DFT results

electron-induced cleavage of a free GeF3(OH) molecule into neutral GeF3, the OH⁺ fragment ion and 2 outgoing electrons
functional: PBE0-D3(BJ)//ωB97X-D3(BJ)
remark: not checked against measurements
reaction threshold energy from thermochemistry at 0 K: 17.19 eV